DFT-PBEsol gives fluorite-type cobalt disilicide a near-Fermi-level density of states (DOS, window half-width ≈ 0.2 eV) of 0.337 states/eV per atom and a mean Fermi velocity ⟨v<sub>F</sub>⟩ of 7.629 10⁵ m/s.
DFT-r2SCAN predicts that Ba2HfRuO6 [P4/mmm] (remark: not the ground state) has a near-Fermi-level density of states (DOS, window half-width ≈ 0.2 eV) of 0.202 states/eV per atom, a spin polarization ratio near the Fermi energy of -85.22 % and a largest on-site spin moment of 1.544 Bohr magnetons.
DFT (LDA) gives SnPbAu<sub>2</sub>O<sub>4</sub> [P-3m1, #164] a near-Fermi-level density of states (DOS, window half-width ≈ 0.2 eV) of 0.329 states/eV per atom.
DFT-PBEsol predicts that κ-Co<sub>3</sub>AlC (remark: doubtful) has a near-Fermi-level density of states (DOS, window half-width ≈ 0.2 eV) of 0.530 states/eV per atom.
DFT-r2SCAN predicts that Co<sub>6</sub>RhRu [Pmm2, #25] (shear strain of +5.4% between the [010] and [001] directions) has a near-Fermi-level density of states (DOS, window half-width ≈ 0.2 eV) of 0.956 states/eV per atom, a spin polarization ratio near the Fermi energy of -35.39 % and a largest on-site spin moment of 1.906 Bohr magnetons.
DFT-PBEsol predicts that NbTiPb<sub>2</sub>O<sub>6</sub> [P4/mmm, #123] has a near-Fermi-level density of states (DOS, window half-width ≈ 0.2 eV) of 0.248 states/eV per atom and a largest on-site spin moment of 0.005 Bohr magnetons.
DFT-PBE gives BiCuMg [F-43m, #216] (at the lattice parameters of MgCuSn) a near-Fermi-level density of states (DOS, window half-width ≈ 0.2 eV) of 0.167 states/eV per atom and a mean Fermi velocity ⟨v<sub>F</sub>⟩ of 8.099 10⁵ m/s.
DFT (LDA) predicts that Al [Fm-3m] has a near-Fermi-level density of states (DOS, window half-width ≈ 0.2 eV) of 0.408 states/eV per atom.
DFT-PBEsol predicts that Al<sub>2</sub>CuIr [P4/mmm, #123] (2 GPa) has a near-Fermi-level density of states (DOS, window half-width ≈ 0.2 eV) of 0.264 states/eV per atom and a mean Fermi velocity ⟨v<sub>F</sub>⟩ of 7.178 10⁵ m/s.
DFT-PBEsol predicts that hcp elemental cadmium ((0001) in-plane biaxial strain of -4.5%, no out-of-plane cell relaxation) has a near-Fermi-level density of states (DOS, window half-width ≈ 0.2 eV) of 0.193 states/eV per atom and an average in-plane normal stress (+ tensile, − compressive) of -13.42 GPa.
DFT (LDA) gives a sheet of GaHgSSe a near-Fermi-level density of states (DOS, window half-width ≈ 0.2 eV) of 0.320 states/eV per atom.
DFT-r2SCAN gives ordered Hf<sub>0.75</sub>Zr<sub>0.25</sub>N [Pm-3m, #221] a near-Fermi-level density of states (DOS, window half-width ≈ 0.2 eV) of 0.303 states/eV per atom, a G<sub>Hill</sub> of 169.0 GPa, a Young's modulus (Voigt–Reuss–Hill average) of 423.3 GPa, an elastic stiffness c11 of 618.6 GPa, an elastic stiffness c12 of 117.9 GPa and an elastic stiffness c44 of 129.3 GPa.